DFT results

## GaN (gallium nitride), vacancy–Mg complex (V(Ga)–Mg(Ga)), charge -1, spin 3/2, about C1 symmetry, nucleus: Ga with 4 N at 1.89 to 1.97 Å, 1.89 Å from the atom with the most spin
HSE06 results
remark: the isotropic part lacks core polarization
isotropic hf interaction constant a of ⁶⁹Ga: -36.0 MHz
b(⁶⁹Ga) (axial hf term, A∥ = a + 2b): 0.52 MHz

## beta-gallium oxide, N replacing O, charge +2, spin 1/2, on the O site with 3 Ga at a mean 1.91 Å, about C1 symmetry, nucleus: Ga with 3 O at 1.81 to 1.84 Å and 1 N at 1.95 Å, 1.95 Å from the atom with the most spin
r2SCAN on HSE06 geometries results
remark: the isotropic part lacks core polarization; in a test radical the isotropic part was over 25% off the all-electron value
isotropic hf interaction constant a of ⁶⁹Ga: -95.2 MHz
b(⁶⁹Ga) (axial hf term, A∥ = a + 2b): 3.31 MHz

## monoclinic InGaZnO₄ (IGZO) (P2/m, #10), F–Sn complex (Fᵢ–Sn(Ga)), Ga and Zn ordered in rows, charge +1, spin 1/2, about Cs symmetry, nucleus: Ga with 5 O at 1.90 to 2.01 Å, 2.01 Å from the atom with the most spin
HSE06 results
remark: the isotropic part lacks core polarization
isotropic hf interaction constant a of ⁶⁹Ga: -119 MHz
b(⁶⁹Ga) (axial hf term, A∥ = a + 2b): -2.86 MHz